First-principles data

Task: estimate the DFT-PBEsol result for SnHgS2(0 0 1) surface (space group P-1) (d_slab = 9.2 Å).
Answer: surface energy σ 0.5 J m⁻²